First-principles data

Li7IrO6 [R3] / r²SCAN / nearest neighbours (Li–O): 1.86 Å / nearest neighbours (Ir–O): 1.98 Å
Y2Pd2In [P4/mbm] / r²SCAN / nearest neighbours (Pd–Pd): 2.78 Å / nearest neighbours (Y–Pd): 2.84 Å / nearest neighbours (Pd–In): 3.04 Å
Ca$_5$Zn$_2$Sn [I4/mcm] / r²SCAN / nearest neighbours (Zn–Zn): 2.47 Å / nearest neighbours (Ca–Zn): 3.19 Å / nearest neighbours (Ca–Sn): 3.35 Å
Cs$_8$HfMo$_6$O$_{24}$ [C2/m] / r²SCAN / nearest neighbours (Mo–O): 1.74 Å / nearest neighbours (Hf–O): 2.08 Å / nearest neighbours (Cs–O): 2.91 Å